compound & symmetry & case & functional & remark & isotropic ¹⁷O hyperfine coupling a [MHz] & axial ¹⁷O hyperfine coupling b (A∥ = a + 2b) [MHz] & quadrupole coupling eQVzz/h of ¹⁷O [MHz] & field-gradient asymmetry η & net spin on the atom (in its Voronoi cell) [electrons] & net s spin on the atom (in its PAW sphere) [electrons] \\
\hline
o-hafnia & Pca2$_1$ & complex formed by oxygen-site nitrogen and hafnium-site zirconium, charge 0, spin 1/2, on the O site with 3 Hf at a mean 2.10 Å, about C1 symmetry, nucleus: O with 1 Zr at 2.04 Å and 2 Hf at 2.13 to 2.16 Å, 2.68 Å from the atom with the most spin & hybrid DFT (HSE06) & the electron may be partly the host's own & -13.5 & -7.04 & 1.74 & 0.48 & 0.041 & 0.002 \\